First-principles data

Task: estimate the G₀W₀@r²SCAN (with r²SCAN's spin-orbit coupling added) result for Cs3RbKI5 (R3m).
Answer: calculated least direct gap by G0W0 with spin-orbit coupling 6.14 eV and calculated excess of the least direct gap over the band gap by G0W0 with spin-orbit coupling 0.00 eV